Computed values

sapphire (Al2O3), aluminum-site magnesium neighboring the oxygen vacancy, charge-state-specific ground-state geometry
functional: HSE06
remark: the supercell may bias an open shell's anisotropy; not checked against measurements
lowest principal value of the elastic dipole (positive if it expands the crystal) (charge 0): 3.7 eV
middle principal value of the elastic dipole (positive if it expands the crystal) (charge 0): 5.0 eV
highest principal value of the elastic dipole (positive if it expands the crystal) (charge 0): 8.2 eV

gas-phase electron-impact dissociative ionization Co(allyl) + e⁻ → Co⁺ + allyl + 2e⁻
functional: r2SCAN-D4//ωB97X-D3(BJ)
remark: not checked against measurements
thermochemical threshold energy at 0 K: 9.80 eV

Si(110), with one H on each top Si atom, reaction Si-H* + SiH4 → Si-SiH3* + H2, 1.25 nm² cell
functional: rev-vdW-DF2//r2SCAN+rVV10
remark: r2SCAN+rVV10 missed its lab check on barriers; a lower path may exist
activation barrier (from the adsorbed state): 2.51 eV
transition-state energy (relative to the separated reactants): 2.35 eV

vacancy on an O site in an Mo(110)/a-Al2O3/Mo(110) stack enriched by 6.2 O atoms per square nanometre, 1.2 Å from the outermost electrode layer at interface 1, site with 1 Al + 3 Mo nearest neighbours, areal density 8.9×10¹³ cm⁻²
functional: PBEsol
remark: one site in one model
number of Bader electrons that the electrode gains from the defect: 0.99

low-density amorphous InGaZnO4 (5.53 g/cm³), Zn atom (neighbours O at 1.98, 2.03, 2.05 and 2.09 Å; H at 1.78 Å; nearest metal Zn at 2.85 Å; 1.78 Å from the defect) at interstitial H (charge 0; as H on metal; nearest metals Zn at 1.8 Å, In at 2.2 Å, In at 3.0 Å, Zn at 3.1 Å and Zn at 3.3 Å)
functional: HSE06 on r2SCAN geometries
remark: a learned potential made the glass; the structure isn't a minimum in HSE06; this form is never the stable one in HSE06
net s spin on the atom (in its PAW sphere): -0.009 electrons
net p spin on the atom (in its PAW sphere): 0.000 electrons
net d spin on the atom (in its PAW sphere): 0.043 electrons

the gas-phase dissociative electron attachment e⁻ + SiMe2(OSiH3) → SiMe2 + SiH3O⁻
functional: r2SCAN-D4//ωB97X-D3(BJ)
remark: not checked against measurements
thermochemical threshold energy at 0 K: 1.58 eV

the reaction MoCl4* + SiH3* → MoCl3* + SiH3Cl* on Mo(110)
functional: RPBE//rev-vdW-DF2
remark: this method puts whole depositions too far uphill
reaction energy (each species adsorbed separately): 0.76 eV

quartz (O2Si) (P3221), silicon-site silver, charge-state-specific ground-state geometry
functional: HSE06
remark: the supercell may bias an open shell's anisotropy; not checked against measurements
slope of the formation energy with tensile biaxial strain in the (001) plane (charge 0): -82 meV/%
slope of the formation energy with tensile strain under uniaxial stress along [100] (charge 0, minimum over orientations): -70 meV/%
slope of the formation energy with tensile strain under uniaxial stress along [100] (charge 0, maximum over orientations): -9 meV/%

Ru(tmm)(CO)3 adsorbed on Ru(0001), tmm: trimethylenemethane
functional: rev-vdW-DF2
remark: this method missed its lab check on binding energies; some starts fell apart, so it may be short-lived
harmonic free energy of adsorption at 10 Pa (200 °C): -2.07 eV
harmonic free energy of adsorption at 10 Pa (300 °C): -1.78 eV
harmonic free energy of adsorption at 10 Pa (400 °C): -1.49 eV

the aqueous equilibrium [HfCl4(H2O)2] + Cl⁻ ⇌ [HfCl5(H2O)]⁻ + H2O
functional: r2SCAN-D4/SMD//B3LYP-D4 with 12 explicit outer waters
remark: the same calculation in ωB97M-V/SMD missed its lab check; the method's mean absolute error on like measurements is 1.9 log units
log10 of the binding constant at 25 °C: -4.7

short-circuited TaN(111)/Hf0.5Zr0.5O2(001)/TaN(111) capacitor with a polar Pca2_1 film and Ta-terminated electrodes, single-domain ordered-alloy slab with 6 cation planes, rock-salt-structured TaN strained to match it, abrupt contacts, P = 0 for cubic fluorite
functional: r2SCAN+rVV10
remark: the same calculation in HSE06 missed its lab check; the film is so thin that its interfaces distort its middle; an electrode reconstructed
electron barrier (interface that the polarization points away from): 1.06 eV
electron barrier (interface that the polarization points toward): 1.65 eV
hole barrier (interface that the polarization points away from): 3.60 eV
hole barrier (interface that the polarization points toward): 3.01 eV

3C-GaP, gallium vacancy neighboring the phosphorus vacancy, charge -3, spin 1/2, about Cs symmetry, nucleus: P with 4 Ga at 2.35 to 2.41 Å, 2.41 Å from the atom with the most spin
functional: PBEsol on HSE06 geometries
net spin on the atom (in its Voronoi cell): 0.056 electrons

GeTe (R3m), cleavage on the (11-20) plane, polar rhombohedral structure, cut between atomic planes 2.09 Å apart, with Ge and Te outermost on both sides
functional: r2SCAN
traction (at a rigid opening of 0.15 Å): 3.83 GPa
traction (at a rigid opening of 0.3 Å): 6.08 GPa
traction (at a rigid opening of 0.45 Å): 7.21 GPa
traction (at a rigid opening of 0.6 Å): 7.48 GPa
traction (at a rigid opening of 0.8 Å): 7.03 GPa
traction (at a rigid opening of 1.05 Å): 5.86 GPa

the aqueous oxidation of the Si-Sn bond of SiH2(OH)-SnH3 (a cluster model of SiGeSn) by peracetic acid, 3 further explicit waters, etchant at 1 mol/L, multistep oxidation
functional: r2SCAN-D4/SMD//B3LYP-D4
remark: this method missed its lab check
Gibbs energy of the reactant complex relative to the separated reactants (25 °C): 13.2 kJ/mol
Gibbs energy of the first transition state relative to the separated reactants (Si-O forms and 2 H transfers, 25 °C): 47.1 kJ/mol
Gibbs energy of the intermediate relative to the separated reactants (adduct, 25 °C): 43.6 kJ/mol
Gibbs energy of the second transition state relative to the separated reactants (Sn-O forms, Si-Sn breaks, O-O breaks and H transfer, 25 °C): 48.6 kJ/mol
Gibbs energy of the product complex relative to the separated reactants (25 °C): -438.8 kJ/mol

monoclinic HfO2, hafnium-site mercury, charge-state-specific ground-state geometry
functional: DD-r2SCAN
remark: not checked against measurements
lowest principal value of the elastic dipole (positive if it expands the crystal) (charge 0): 6.2 eV
middle principal value of the elastic dipole (positive if it expands the crystal) (charge 0): 15.5 eV
highest principal value of the elastic dipole (positive if it expands the crystal) (charge 0): 18.7 eV

SiCl3F on Si-terminated hexagonal MoSi2(10-11)
functional: detailed balance with unit sticking on r2SCAN+rVV10//rev-vdW-DF2
remark: the same calculation in rev-vdW-DF2 missed its lab check on binding energies
log10 of the desorption rate constant in s⁻¹ (200 °C): 12.2
log10 of the desorption rate constant in s⁻¹ (300 °C): 12.8
log10 of the desorption rate constant in s⁻¹ (400 °C): 13.2

reaction 10/13 Al3Ta(s) + Ta(CH3)3Cl2(g) → 0.4103 Al4C3(s) + 2/3 AlCl3(s) + 23/13 TaC(s) + 9/2 H2(g)
functional: optB88-vdW//rev-vdW-DF2
remark: this method missed its lab check, putting depositions too far uphill
electronic reaction energy: -2.87 eV
reaction free energy with each gas at 1 bar (200 °C): -5.04 eV
reaction free energy with each gas at 1 bar (300 °C): -5.33 eV
reaction free energy with each gas at 1 bar (400 °C): -5.62 eV

amorphous indium gallium zinc oxide with an atomic ratio of In:Ga:Zn = 1:1:2, O atom (bonded to 2 In and 2 Zn; 3.87 Å from the defect) at an O vacancy holding one H (charge +1; as H on metal; the missing O was bonded to 3 In and 1 Zn; nearest metals Zn at 1.9 Å, In at 2.2 Å, In at 2.3 Å, In at 2.7 Å and Zn at 3.6 Å)
functional: HSE06 on r2SCAN geometries
remark: such values missed their lab check; a learned potential made the glass; includes a lasting rearrangement of the glass
quadrupole coupling C_Q of ¹⁷O: 2.10 MHz

Gd,Ta co-doped antipolar orthorhombic Pbca ZrO2 with 6.25% Gd and 6.25% Ta on the cation sites, zero stress, one Zr28Gd2Ta2O64 special quasirandom structure (SQS)
functional: LDA
remark: not checked against measurements
shortest edge of the pseudocubic cell: 5.000 Å
middle edge of the pseudocubic cell: 5.043 Å
longest edge of the pseudocubic cell: 5.216 Å

hfac ligand transfer from SiHOC(CF3)(CHC(CF3)(O))* to the Ir(111) surface to give SiH*, hfac: hexafluoroacetylacetonate
functional: r2SCAN+rVV10//rev-vdW-DF2
remark: the same calculation in rev-vdW-DF2 missed its lab check
activation barrier from the adsorbed reactant: 0.73 eV

gaseous CoCp2⁺, cation of: bis(cyclopentadienyl)cobalt
functional: ωB97M-V//ωB97X-D3(BJ)
ground-state spin multiplicity: 1

YNi2Si2 (I4/mmm), r2SCAN structure
functional: LAK
mean Fermi velocity: 5.32 ×10⁵ m/s

aqueous cleavage of the Zn-O bond of Zn(OH)(H2O)2-OZn(OH)(H2O)2 (a cluster model of an oxide of In, Ga, Zn or Sn, such as IGZO or ITO) by water, extra explicit H2O: 3, medium: pure water, reaction: hydrolysis
functional: r2SCAN-D4/SMD//B3LYP-D4
remark: this method missed its lab check; includes the metal's uptake of water; the metal may hold too few waters; forms with a further bridge, which can be much lower, were left out
Gibbs energy of the reactant complex relative to the separated reactants (25 °C): -20.5 kJ/mol
Gibbs energy of the transition state relative to the separated reactants (Zn-O breaks, 25 °C): 15.4 kJ/mol
Gibbs energy of the product complex relative to the separated reactants (25 °C): -8.9 kJ/mol

non-crystalline In-Ga oxide of metal composition In:Ga = 1:2, O atom (bonded to 3 Ga; to 1 In and 2 Ga without the defect; 2.89 Å from the defect) at an O vacancy (charge 0; the missing O was bonded to 1 In and 2 Ga; nearest metals Ga at 1.4 Å, Ga at 2.0 Å, In at 2.1 Å, Ga at 3.4 Å and Ga at 3.4 Å)
functional: r2SCAN
remark: such values missed their lab check; a learned potential made the glass
quadrupole coupling C_Q of ¹⁷O: 6.40 MHz
field-gradient asymmetry η: 0.69